Computed values

| formula | symmetry | theory | bulk modulus [GPa] |
|---|---|---|---|
| ScPd2Cu | P4/mmm | GGA-PBEsol | 158 |
| SrCaAg2Au2Si4 | C222 | MACE-MPA-0 (machine-learned potential) | 80 |
| HfCu3SeS3 | R3m | GGA-PBEsol | 37 |
| HfTiTaN3 | I4mm | GGA-PBEsol | 291 |